Calculated properties

cubic silicon carbide (F-43m), shear displacement of 1/6[11-2] across the (111) slip plane, glide set, n = 10×10²⁰ cm⁻³ / DFT (r2SCAN) / magnitude of the slip displacement vector: 1.778 Å
InN (P63mc), slip by 1/3[-12-10] on (10-10), between atomic planes 2.04 Å apart, under 2% compressive biaxial strain in the plane / DFT (r2SCAN) / magnitude of the slip displacement vector: 3.477 Å
hexagonal gallium(III) nitride (P6_3mc), shear displacement of 1/3[-12-10] across the (10-10) slip plane, slip between atomic layers 1.86 Å apart, 3% tension along the plane normal, energies as enthalpies at fixed normal stress / DFT (r2SCAN) / magnitude of the slip displacement vector: 3.184 Å
BN (F-43m), slip by 1/2[1-10] on (110) / DFT (r2SCAN) / magnitude of the slip displacement vector: 2.552 Å
CdTe (F-43m), slip by 1/2[1-10] on (111), in the shuffle set, with 2×10²⁰ free electrons per cm³ / DFT (r2SCAN) / magnitude of the slip displacement vector: 4.637 Å